At the r2SCAN+rVV10 level, amorphous Si71B21Ca8 oxide (remark: a learned potential made the glass; the cells have voids) shows a dielectric constant (electronic part) of 2.22 and an ε$_{static}$ of 4.51.